Computed values

Q: What does r2SCAN+rVV10 give for one N2 molecule in glassy Hf2Si2O5N2 (at one cell's lowest site, centred 2.4 Å from the nearest atom of the undisturbed glass, closest contact N to Hf 2.51 Å, at rest) (remark: a learned potential made the glass)?
A: The highest harmonic frequency from the guest-only partial Hessian is 2470 cm⁻¹, the 2nd highest guest harmonic frequency in the frozen-host approximation is 300 cm⁻¹, the 3rd highest harmonic frequency of the guest (host atoms fixed) is 260 cm⁻¹, the 4th highest harmonic frequency of the guest (host atoms fixed) is 200 cm⁻¹, the 5th highest harmonic frequency of the guest (host atoms fixed) is 160 cm⁻¹ and the 6th highest harmonic frequency of the guest (host atoms fixed) is 120 cm⁻¹.

Q: What does r2SCAN+rVV10 give for one CO2 molecule in glassy GeSe2 (at one cell's lowest site, centred 1.73 Å from the nearest atom of the undisturbed glass, closest contact O to Se 3.04 Å, at rest) (remark: a learned potential made the glass; counted from a lower form of the glass)?
A: The 7th highest harmonic frequency of the guest (host atoms fixed) is 90 cm⁻¹, the 8th highest harmonic frequency of the guest (host atoms fixed) is 60 cm⁻¹ and the 9th highest harmonic frequency of the guest (host atoms fixed) is 50 cm⁻¹.

Task: estimate the r2SCAN+rVV10 result for one CH4 molecule in hydrogenated a-SiCN containing 21 atom % H (Si46N32C26H28 supercell) (at one cell's bottleneck, in a ring of 9 Si, 4 C and 5 N atoms, centred 1.18 Å from the nearest atom of the undisturbed glass, closest contact H to H 1.65 Å, at the transition state) (remark: the glass is a bond-switching model; for the intact gas, which may also react with the glass).
Answer: highest harmonic frequency from the guest-only partial Hessian 3300 cm⁻¹, 2nd highest guest harmonic frequency in the frozen-host approximation 3250 cm⁻¹, 3rd highest harmonic frequency of the guest (host atoms fixed) 3150 cm⁻¹, 4th highest harmonic frequency of the guest (host atoms fixed) 3040 cm⁻¹, 5th highest harmonic frequency of the guest (host atoms fixed) 1560 cm⁻¹ and 6th highest harmonic frequency of the guest (host atoms fixed) 1540 cm⁻¹

Task: estimate the r2SCAN+rVV10 result for one N2 molecule in a-SiO_x with x = 1.5 (simulation cell: Si44O66) (at one cell's lowest site, centred 3 Å from the nearest atom of the undisturbed glass, closest contact N to O 2.96 Å, at rest) (remark: the glass is a bond-switching model; a lower site may be missing).
Answer: highest harmonic frequency from the guest-only partial Hessian 2490 cm⁻¹, 2nd highest guest harmonic frequency in the frozen-host approximation 150 cm⁻¹, 3rd highest harmonic frequency of the guest (host atoms fixed) 130 cm⁻¹, 4th highest harmonic frequency of the guest (host atoms fixed) 110 cm⁻¹, 5th highest harmonic frequency of the guest (host atoms fixed) 80 cm⁻¹ and 6th highest harmonic frequency of the guest (host atoms fixed) 70 cm⁻¹

Task: estimate the r2SCAN+rVV10 result for one Kr atom in amorphous Ta2O5 (at one cell's bottleneck, in a ring of 8 Ta and 8 O atoms, centred 1.63 Å from the nearest atom of the undisturbed glass, closest contact Kr to O 2.58 Å, at the transition state) (remark: a learned potential made the glass; bonds of the glass change).
Answer: highest harmonic frequency from the guest-only partial Hessian 240 cm⁻¹ and 2nd highest guest harmonic frequency in the frozen-host approximation 140 cm⁻¹

Q: What does r2SCAN+rVV10 give for one H2 molecule in glassy As2Se3 (at one cell's lowest site, centred 3.09 Å from the nearest atom of the undisturbed glass, closest contact H to As 3.01 Å, at rest) (remark: a learned potential made the glass)?
A: The highest harmonic frequency from the guest-only partial Hessian is 4280 cm⁻¹, the 2nd highest guest harmonic frequency in the frozen-host approximation is 310 cm⁻¹, the 3rd highest harmonic frequency of the guest (host atoms fixed) is 280 cm⁻¹, the 4th highest harmonic frequency of the guest (host atoms fixed) is 220 cm⁻¹, the 5th highest harmonic frequency of the guest (host atoms fixed) is 190 cm⁻¹ and the 6th highest harmonic frequency of the guest (host atoms fixed) is 140 cm⁻¹.

Q: What does r2SCAN+rVV10 give for one triplet O2 molecule in glassy Al2O3 (at one cell's bottleneck, in a ring of 5 Al and 5 O atoms, centred 1.92 Å from the nearest atom of the undisturbed glass, closest contact O to Al 2.14 Å, at the transition state) (remark: a learned potential made the glass; the search can miss sites where the gas takes an electron or reacts; for the intact gas, which may also react with the glass; the gas is partly an ion, which semilocal DFT favours; some of the gas's spin passes to the glass; a lower path may be missing)?
A: The highest harmonic frequency from the guest-only partial Hessian is 1260 cm⁻¹, the 2nd highest guest harmonic frequency in the frozen-host approximation is 420 cm⁻¹, the 3rd highest harmonic frequency of the guest (host atoms fixed) is 380 cm⁻¹, the 4th highest harmonic frequency of the guest (host atoms fixed) is 300 cm⁻¹ and the 5th highest harmonic frequency of the guest (host atoms fixed) is 250 cm⁻¹.